Calculated properties

reaction SiCl4* → SiCl3* + Cl* on Si-terminated PtSi(011) (axes b < a < c) precovered with 5.1 Cl per nm², 1.58 nm² surface supercell | r2SCAN+rVV10//rev-vdW-DF2 (remark: the same calculation in rev-vdW-DF2 missed its lab check on clean surfaces' barriers; the surface itself rearranges; the layer rearranges into a higher form than its reference, and a lower one may exist; the barrier may be too high, as the path starts above the reactants' lowest state) | reverse activation barrier from the separately adsorbed products: 0.77 eV
the reaction HCl* → Cl* + H* on Ni-terminated δ-Ni2Si(100) (axes b < a < c) precovered with 5.7 Cl per nm², 1.05 nm² cell | rev-vdW-DF2 (remark: this method missed its lab check on clean surfaces' barriers) | reverse activation barrier from the separately adsorbed products: 0.83 eV